DFT results

With DFT-PBEsol, we obtain for monoclinic silver(I) carbonate (-1.6% uniaxial strain along [010]) an energy relative to the unstrained cell of 0.983 meV/atom and a uniaxial stress, positive in tension of -1.510 GPa.
With PET-OMAD-S+D3(BJ) (machine-learned potential), we obtain for Li2TiMoO6 (R3) (-1.5% biaxial strain in the (11-20) plane) an energy relative to the unstrained cell of 3.609 meV/atom and a mean in-plane stress, positive in tension of -4.062 GPa.
With GFN1-xTB (tight binding), we obtain for SnSi2 (I-4m2) (+0.8% biaxial strain in the (110) plane) an energy relative to the unstrained cell of 0.954 meV/atom and a mean in-plane stress, positive in tension of 0.757 GPa.
Calculations on Hf2ZrTiN4 (Cm) (+3% biaxial strain in the (001) plane, other dimensions held) with PET-MAD-S 1.6 (machine-learned potential) yield an energy relative to the unstrained cell of 31.99 meV/atom and a mean in-plane stress, positive in tension of 13.98 GPa.
With PET-OMat-S (machine-learned potential), we obtain for Zn4S2SeTe (P3m1) (+1.5% uniaxial strain along [0001]) an energy relative to the unstrained cell of 1.530 meV/atom and a uniaxial stress, positive in tension of 1.421 GPa.
Calculations on Fe3C2 (I4/mmm) (+0.5% biaxial strain in the (001) plane) with MACE-MPA-0 (machine-learned potential) yield an energy relative to the unstrained cell of 0.493 meV/atom and a mean in-plane stress, positive in tension of 1.660 GPa.
Calculations on a freestanding sheet of gallium monosulfide (+1.2% biaxial strain in its plane) with DFT-PBE yield an energy relative to the unstrained cell of 2.173 meV/atom and a mean in-plane stress, positive in tension of 1.149 N/m.
With DFT-PBEsol, we obtain for Al4PSb3 (Pmm2) (+1% biaxial strain in the (001) plane) an energy relative to the unstrained cell of 1.411 meV/atom and a mean in-plane stress, positive in tension of 0.855 GPa.
With EAM (force field), we obtain for Ti6Co3Al7 (Pmm2) (+2.4% shear strain between [100] and [010]) an energy relative to the unstrained cell of 1.611 meV/atom and a shear stress of 1.344 GPa.
Calculations on Mo2WTaSe8 (Pmm2) (+3% biaxial strain in the (010) plane, other dimensions held) with PBE+D3(BJ) yield an energy relative to the unstrained cell of 23.18 meV/atom and a mean in-plane stress, positive in tension of 5.902 GPa.
With PET-OMat-S (machine-learned potential), we obtain for Zn2Na2CSe (P4mm) (-2.4% uniaxial strain along [001]) an energy relative to the unstrained cell of 2.184 meV/atom and a uniaxial stress, positive in tension of -1.312 GPa.
With DFT-r2SCAN, we obtain for molybdenum monophosphide (P6_3/mmc) (+3% uniaxial strain along [1-100], other dimensions held) an energy relative to the unstrained cell of 13.78 meV/atom and a uniaxial stress, positive in tension of 9.913 GPa.
With MACE-MPA-0 (machine-learned potential), we obtain for NiAl (R-3m) (-0.8% uniaxial strain along [1-100]) an energy relative to the unstrained cell of 0.314 meV/atom and a uniaxial stress, positive in tension of -0.992 GPa.
Calculations on PbGeS2 (Pmc2_1) (-1.5% uniaxial strain along [100], other dimensions held) with rev-vdW-DF2 yield an energy relative to the unstrained cell of 1.537 meV/atom and a uniaxial stress, positive in tension of -1.253 GPa.
With PET-OMat-S (machine-learned potential), we obtain for B2 FeCo (Pm-3m) (-1.2% biaxial strain in the (001) plane) an energy relative to the unstrained cell of 1.922 meV/atom and a mean in-plane stress, positive in tension of -2.203 GPa.
With MACE-MPA-0 (machine-learned potential), we obtain for In3GaN2As2 (P-4m2) (+2% biaxial strain in the (100) plane, other dimensions held) an energy relative to the unstrained cell of 8.141 meV/atom and a mean in-plane stress, positive in tension of 3.054 GPa.
With revPBE+D3(BJ), we obtain for ZnMgO2 (P4/mmm) (-1.5% biaxial strain in the (100) plane) an energy relative to the unstrained cell of 4.861 meV/atom and a mean in-plane stress, positive in tension of -5.442 GPa.
With rigid-ion Morse (force field), we obtain for ZrTi3O8 (C222) (-1.5% biaxial strain in the (010) plane) an energy relative to the unstrained cell of 5.793 meV/atom and a mean in-plane stress, positive in tension of -5.065 GPa.
With PET-MAD-S 1.6 (machine-learned potential), we obtain for TiHfSr2O6 (Fm-3m) (+1.6% biaxial strain in the (001) plane) an energy relative to the unstrained cell of 7.501 meV/atom and a mean in-plane stress, positive in tension of 5.648 GPa.
Calculations on AuPd6Fe (P4/mmm) (+1.5% biaxial strain in the (110) plane, other dimensions held) with EAM (force field) yield an energy relative to the unstrained cell of 8.115 meV/atom and a mean in-plane stress, positive in tension of 5.680 GPa.
Calculations on HT-clinoenstatite magnesium metasilicate (+1% uniaxial strain along [100], other dimensions held) with rigid-ion Morse (force field) yield an energy relative to the unstrained cell of 0.537 meV/atom and a uniaxial stress, positive in tension of 1.532 GPa.
Calculations on TaNbO5 (P21/m) (+1.6% biaxial strain in the (001) plane, other dimensions held) with PET-MAD-S 1.6 (machine-learned potential) yield an energy relative to the unstrained cell of 7.330 meV/atom and a mean in-plane stress, positive in tension of 4.985 GPa.
Calculations on Ga2AlP2N (P3m1) (-1% biaxial strain in the (11-20) plane) with PBE+D3(BJ) yield an energy relative to the unstrained cell of 2.211 meV/atom and a mean in-plane stress, positive in tension of -2.058 GPa.
Calculations on Ga3InSc2N6 (Pm) (+1.5% biaxial strain in the (010) plane, other dimensions held) with DFT-PBEsol yield an energy relative to the unstrained cell of 7.040 meV/atom and a mean in-plane stress, positive in tension of 7.121 GPa.
With PET-OMat-S (machine-learned potential), we obtain for Cs5ClBr4 (I4/m) (+4.5% shear strain between [100] and [001]) an energy relative to the unstrained cell of 1.062 meV/atom and a shear stress of 0.154 GPa.
Calculations on Ba2HfPbO6 (P4/mmm) (+3% biaxial strain in the (001) plane) with DFT-PBE yield an energy relative to the unstrained cell of 22.41 meV/atom and a mean in-plane stress, positive in tension of 7.235 GPa.
Calculations on GeSi2N4 (Pm) (+1.6% uniaxial strain along [001], other dimensions held) with DFT-PBEsol (remark: doubtful) yield an energy relative to the unstrained cell of 3.065 meV/atom.
With PET-OMat-S+D3(BJ) (machine-learned potential), we obtain for BiSb3S2Te4 (R3m) (+2.4% biaxial strain in the (001) plane) an energy relative to the unstrained cell of 7.028 meV/atom and a mean in-plane stress, positive in tension of 1.595 GPa.
With PET-MAD-S 1.6 (machine-learned potential), we obtain for In6PAs3Sb2 (P3m1) (-3.6% biaxial strain in the (0001) plane) an energy relative to the unstrained cell of 25.58 meV/atom and a mean in-plane stress, positive in tension of -3.963 GPa.
Calculations on silver aluminium telluride (P-3m1) (+1.5% biaxial strain in the (0001) plane) with PET-OMat-S (machine-learned potential) yield an energy relative to the unstrained cell of 2.466 meV/atom and a mean in-plane stress, positive in tension of 1.034 GPa.
With EAM (force field), we obtain for Fe3Co2Ni (Cmmm) (+2% biaxial strain in the (001) plane) (remark: doubtful: it relaxed to a cell whose proportions differ from the given one's by over 8%) an energy relative to the unstrained cell of 2.941 meV/atom and a mean in-plane stress, positive in tension of 2.151 GPa.
Calculations on SnTiPb2O6 (I4mm) (+1.5% biaxial strain in the (001) plane) with MACE-MPA-0 (machine-learned potential) yield an energy relative to the unstrained cell of 3.883 meV/atom and a mean in-plane stress, positive in tension of 2.719 GPa.